First-principles data

At the r²SCAN ΔSCF on r²SCAN+rVV10 geometries level, a surface In atom (bonded to 5 O, and to Br of the adsorbate; 1.6 Å below the adsorbate-free surface's top heavy atom) beside reacted HBr (split into Br (on In) and H (on O)) on hydroxylated cubic bixbyite In2O3(111) (3.4 bridging OH/nm²) (adsorbate coverage of 0.56 per nm²) (remark: its lab check passed, but had no case like this; its calibration, in a metal, may not carry over; other products may be lower) shows an In 3d5/2 BE (vs. E_vac of the adsorbate-free surface, one-point calibration to experiment) of 448.88 eV.